DFT results

crystal, case, method, remark, segregation energy from the same defect in bulk CuAl2 (negative if bound) [eV]
diffusion of the Al vacancy along the (101)[010] symmetric tilt grain boundary in θ-CuAl2, -, r2SCAN meta-GGA, not checked against measurements; a lower structure of the clean boundary exists, -0.50
diffusion of the Cu vacancy along the metastable form of the coincidence interface of Al-terminated θ-CuAl2(001) with Ta-terminated WC-type TaN(0001), "commensurate 3:15 interface supercell, rotated 15°, TaN strained 0.1%/-3.7%", RPBE, the same calculation in r2SCAN missed its lab check; an idealized interface; the clean interface may be only metastable, -0.86